{"compound": "perovskite-phase AgNbO3", "system": "space group P21/c, zero stress", "method": "r²SCAN+rVV10", "remark": "not checked against measurements", "Ag contribution to the valence band maximum": 0.63, "O contribution to the valence band maximum": 0.36, "CBM Nb fraction": 0.91, "CBM O fraction": 0.09}